Ag2B2Se3S (C2), free holes by HSE06+SOC -> absolute Seebeck coefficient S(T = 300 K) at doping level N = 1e+18 cm⁻³ 498 μV/K, absolute Seebeck coefficient S(T = 300 K) at doping level N = 1e+19 cm⁻³ 315 μV/K, absolute Seebeck coefficient S(T = 300 K) at doping level N = 1e+20 cm⁻³ 191 μV/K, absolute Seebeck coefficient S(T = 300 K) at doping level N = 1e+21 cm⁻³ 91 μV/K
Ba2Cu2TeSF2 (P4mm), free holes by HSE06+SOC -> absolute Seebeck coefficient S(T = 300 K) at doping level N = 1e+18 cm⁻³ 505 μV/K, absolute Seebeck coefficient S(T = 300 K) at doping level N = 1e+19 cm⁻³ 307 μV/K, absolute Seebeck coefficient S(T = 300 K) at doping level N = 1e+20 cm⁻³ 121 μV/K, absolute Seebeck coefficient S(T = 300 K) at doping level N = 1e+21 cm⁻³ 47 μV/K
Ba4Hf3O10 (I4/mmm), free holes by HSE06+SOC -> absolute Seebeck coefficient S(T = 300 K) at doping level N = 1e+18 cm⁻³ 751 μV/K, absolute Seebeck coefficient S(T = 300 K) at doping level N = 1e+19 cm⁻³ 553 μV/K, absolute Seebeck coefficient S(T = 300 K) at doping level N = 1e+20 cm⁻³ 357 μV/K, absolute Seebeck coefficient S(T = 300 K) at doping level N = 1e+21 cm⁻³ 170 μV/K
wurtzite SiC, free holes by r2SCAN+SOC -> absolute Seebeck coefficient S(T = 300 K) at doping level N = 1e+18 cm⁻³ 584 μV/K, absolute Seebeck coefficient S(T = 300 K) at doping level N = 1e+19 cm⁻³ 386 μV/K, absolute Seebeck coefficient S(T = 300 K) at doping level N = 1e+20 cm⁻³ 196 μV/K, absolute Seebeck coefficient S(T = 300 K) at doping level N = 1e+21 cm⁻³ 65 μV/K
CdZnS2 (Pna21), mobile electrons by r2SCAN+SOC -> absolute Seebeck coefficient S(T = 300 K) at doping level N = 1e+18 cm⁻³ -276 μV/K, absolute Seebeck coefficient S(T = 300 K) at doping level N = 1e+19 cm⁻³ -109 μV/K, absolute Seebeck coefficient S(T = 300 K) at doping level N = 1e+20 cm⁻³ -29 μV/K
ScPSe2S2 (P-1), electrons by r2SCAN+SOC -> absolute Seebeck coefficient S(T = 300 K) at doping level N = 1e+18 cm⁻³ -554 μV/K, absolute Seebeck coefficient S(T = 300 K) at doping level N = 1e+19 cm⁻³ -356 μV/K, absolute Seebeck coefficient S(T = 300 K) at doping level N = 1e+20 cm⁻³ -166 μV/K, absolute Seebeck coefficient S(T = 300 K) at doping level N = 1e+21 cm⁻³ -32 μV/K
δ-GaSe (P63mc), mobile electrons by r2SCAN+SOC -> absolute Seebeck coefficient S(T = 300 K) at doping level N = 1e+18 cm⁻³ -470 μV/K, absolute Seebeck coefficient S(T = 300 K) at doping level N = 1e+19 cm⁻³ -291 μV/K, absolute Seebeck coefficient S(T = 300 K) at doping level N = 1e+20 cm⁻³ -144 μV/K, absolute Seebeck coefficient S(T = 300 K) at doping level N = 1e+21 cm⁻³ -49 μV/K
Sr2Ta2O7 (Cmc21), free holes by HSE06+SOC -> absolute Seebeck coefficient S(T = 300 K) at doping level N = 1e+18 cm⁻³ 683 μV/K, absolute Seebeck coefficient S(T = 300 K) at doping level N = 1e+19 cm⁻³ 485 μV/K, absolute Seebeck coefficient S(T = 300 K) at doping level N = 1e+20 cm⁻³ 291 μV/K, absolute Seebeck coefficient S(T = 300 K) at doping level N = 1e+21 cm⁻³ 119 μV/K
La3CuSiSe7 (P63), holes by r2SCAN+SOC -> absolute Seebeck coefficient S(T = 300 K) at doping level N = 1e+18 cm⁻³ 524 μV/K, absolute Seebeck coefficient S(T = 300 K) at doping level N = 1e+19 cm⁻³ 330 μV/K, absolute Seebeck coefficient S(T = 300 K) at doping level N = 1e+20 cm⁻³ 166 μV/K, absolute Seebeck coefficient S(T = 300 K) at doping level N = 1e+21 cm⁻³ 47 μV/K
CaIrO3-type MgGeO3, mobile electrons by r2SCAN+SOC -> absolute Seebeck coefficient S(T = 300 K) at doping level N = 1e+18 cm⁻³ -346 μV/K, absolute Seebeck coefficient S(T = 300 K) at doping level N = 1e+19 cm⁻³ -162 μV/K, absolute Seebeck coefficient S(T = 300 K) at doping level N = 1e+20 cm⁻³ -46 μV/K
SrZnSi (P63/mmc), mobile electrons by HSE06+SOC -> absolute Seebeck coefficient S(T = 300 K) at doping level N = 1e+18 cm⁻³ -10 μV/K, absolute Seebeck coefficient S(T = 300 K) at doping level N = 1e+19 cm⁻³ -11 μV/K, absolute Seebeck coefficient S(T = 300 K) at doping level N = 1e+20 cm⁻³ -17 μV/K, absolute Seebeck coefficient S(T = 300 K) at doping level N = 1e+21 cm⁻³ -28 μV/K
Ba2MgAsP (Cmc21), free holes by r2SCAN+SOC (remark: The undoped crystal's own electrons and holes change the coefficient by 10 μV/K or more up to 10¹⁸ per cm³ at 900 K, and the second set's often at heavier doping and lower temperature too. Those values hang on the gap, and on giving electrons and holes the same relaxation time. r2SCAN usually makes a gap too narrow. HSE06 gives these bands a gap of 1.37 eV) -> absolute Seebeck coefficient S(T = 300 K) at doping level N = 1e+18 cm⁻³ 458 μV/K, absolute Seebeck coefficient S(T = 300 K) at doping level N = 1e+19 cm⁻³ 266 μV/K, absolute Seebeck coefficient S(T = 300 K) at doping level N = 1e+20 cm⁻³ 113 μV/K, absolute Seebeck coefficient S(T = 300 K) at doping level N = 1e+21 cm⁻³ 32 μV/K
CaWO4 (I41/a), holes by HSE06+SOC -> absolute Seebeck coefficient S(T = 300 K) at doping level N = 1e+18 cm⁻³ 696 μV/K, absolute Seebeck coefficient S(T = 300 K) at doping level N = 1e+19 cm⁻³ 499 μV/K, absolute Seebeck coefficient S(T = 300 K) at doping level N = 1e+20 cm⁻³ 310 μV/K, absolute Seebeck coefficient S(T = 300 K) at doping level N = 1e+21 cm⁻³ 159 μV/K
Ba2SrO3 (P-3m1), mobile electrons by r2SCAN+SOC -> absolute Seebeck coefficient S(T = 300 K) at doping level N = 1e+18 cm⁻³ -520 μV/K, absolute Seebeck coefficient S(T = 300 K) at doping level N = 1e+19 cm⁻³ -323 μV/K, absolute Seebeck coefficient S(T = 300 K) at doping level N = 1e+20 cm⁻³ -143 μV/K, absolute Seebeck coefficient S(T = 300 K) at doping level N = 1e+21 cm⁻³ -37 μV/K
YPtGe2 (Immm), free holes by HSE06+SOC -> absolute Seebeck coefficient S(T = 300 K) at doping level N = 1e+18 cm⁻³ 4 μV/K, absolute Seebeck coefficient S(T = 300 K) at doping level N = 1e+19 cm⁻³ 4 μV/K, absolute Seebeck coefficient S(T = 300 K) at doping level N = 1e+20 cm⁻³ 3 μV/K, absolute Seebeck coefficient S(T = 300 K) at doping level N = 1e+21 cm⁻³ 5 μV/K
C5H6BiCl4N (Cc), free holes by HSE06+SOC -> absolute Seebeck coefficient S(T = 300 K) at doping level N = 1e+18 cm⁻³ 583 μV/K, absolute Seebeck coefficient S(T = 300 K) at doping level N = 1e+19 cm⁻³ 386 μV/K, absolute Seebeck coefficient S(T = 300 K) at doping level N = 1e+20 cm⁻³ 199 μV/K, absolute Seebeck coefficient S(T = 300 K) at doping level N = 1e+21 cm⁻³ 73 μV/K
BaNb2O3(PO4)2 (R-3m), electrons by HSE06+SOC -> absolute Seebeck coefficient S(T = 300 K) at doping level N = 1e+18 cm⁻³ -526 μV/K, absolute Seebeck coefficient S(T = 300 K) at doping level N = 1e+19 cm⁻³ -329 μV/K, absolute Seebeck coefficient S(T = 300 K) at doping level N = 1e+20 cm⁻³ -147 μV/K, absolute Seebeck coefficient S(T = 300 K) at doping level N = 1e+21 cm⁻³ -132 μV/K
MgGe2Se3 (Immm), free holes by HSE06+SOC -> absolute Seebeck coefficient S(T = 300 K) at doping level N = 1e+18 cm⁻³ 379 μV/K, absolute Seebeck coefficient S(T = 300 K) at doping level N = 1e+19 cm⁻³ 190 μV/K, absolute Seebeck coefficient S(T = 300 K) at doping level N = 1e+20 cm⁻³ 60 μV/K
BaSr2O3 (Immm), free holes by r2SCAN+SOC -> absolute Seebeck coefficient S(T = 300 K) at doping level N = 1e+18 cm⁻³ 728 μV/K, absolute Seebeck coefficient S(T = 300 K) at doping level N = 1e+19 cm⁻³ 529 μV/K, absolute Seebeck coefficient S(T = 300 K) at doping level N = 1e+20 cm⁻³ 331 μV/K, absolute Seebeck coefficient S(T = 300 K) at doping level N = 1e+21 cm⁻³ 131 μV/K
AgGaO2 (Pna21), mobile electrons by r2SCAN+SOC (remark: The undoped crystal's own electrons and holes change the coefficient by 10 μV/K or more up to 10¹⁸ per cm³ at 600 K and up to 10¹⁹ at 900 K, and the second set's often at heavier doping and lower temperature too. Those values hang on the gap, and on giving electrons and holes the same relaxation time. r2SCAN usually makes a gap too narrow. HSE06 gives these bands a gap of 1.78 eV) -> absolute Seebeck coefficient S(T = 300 K) at doping level N = 1e+18 cm⁻³ -315 μV/K, absolute Seebeck coefficient S(T = 300 K) at doping level N = 1e+19 cm⁻³ -138 μV/K, absolute Seebeck coefficient S(T = 300 K) at doping level N = 1e+20 cm⁻³ -38 μV/K
rocksalt CaS, mobile electrons by r2SCAN+SOC -> absolute Seebeck coefficient S(T = 300 K) at doping level N = 1e+18 cm⁻³ -502 μV/K, absolute Seebeck coefficient S(T = 300 K) at doping level N = 1e+19 cm⁻³ -306 μV/K, absolute Seebeck coefficient S(T = 300 K) at doping level N = 1e+20 cm⁻³ -130 μV/K, absolute Seebeck coefficient S(T = 300 K) at doping level N = 1e+21 cm⁻³ -33 μV/K
Cd2Sn2AsP3 (C2), free holes by r2SCAN+SOC (remark: The undoped crystal's own electrons and holes change the coefficient by 10 μV/K or more up to 10¹⁸ per cm³ at 900 K, and the second set's often at heavier doping and lower temperature too. Those values hang on the gap, and on giving electrons and holes the same relaxation time. r2SCAN usually makes a gap too narrow. HSE06 gives these bands a gap of 0.99 eV) -> absolute Seebeck coefficient S(T = 300 K) at doping level N = 1e+18 cm⁻³ 422 μV/K, absolute Seebeck coefficient S(T = 300 K) at doping level N = 1e+19 cm⁻³ 249 μV/K, absolute Seebeck coefficient S(T = 300 K) at doping level N = 1e+20 cm⁻³ 126 μV/K, absolute Seebeck coefficient S(T = 300 K) at doping level N = 1e+21 cm⁻³ 48 μV/K
Ba2AlH7 (C2/c), free holes by HSE06+SOC -> absolute Seebeck coefficient S(T = 300 K) at doping level N = 1e+18 cm⁻³ 629 μV/K, absolute Seebeck coefficient S(T = 300 K) at doping level N = 1e+19 cm⁻³ 432 μV/K, absolute Seebeck coefficient S(T = 300 K) at doping level N = 1e+20 cm⁻³ 245 μV/K, absolute Seebeck coefficient S(T = 300 K) at doping level N = 1e+21 cm⁻³ 95 μV/K
CaLa2S2F4 (I4/mmm), mobile electrons by r2SCAN+SOC -> absolute Seebeck coefficient S(T = 300 K) at doping level N = 1e+18 cm⁻³ -455 μV/K, absolute Seebeck coefficient S(T = 300 K) at doping level N = 1e+19 cm⁻³ -261 μV/K, absolute Seebeck coefficient S(T = 300 K) at doping level N = 1e+20 cm⁻³ -99 μV/K